First-principles data

DFT-PBEsol gives the InPt2SbSr (010) surface in #11 (d_slab = 9.0 Å) (remark: doubtful: the cells may differ in a second way, such as a distortion that only some of them made, so their differences needn't come from the stated change) a surface energy of 0.9 J/m2.

DFT-PBEsol predicts that the Al3Cu2NiZr3 (10-10) surface in #189 (d_slab = 22.5 Å) has a surface energy of 2.2 J/m2.

r²SCAN+D3(BJ)-ATM predicts that the (11-20) surface of copper disulfide (CuS2) in #166 (d_slab = 12.7 Å) has a surface energy of 0.7 J/m2.

DFT (LDA) predicts that the (110) surface of IrRh2Pt in P4/mmm (9.6 Å film) (remark: doubtful: it includes the strain energy of another functional's geometry) has a surface energy of 3.3 J/m2.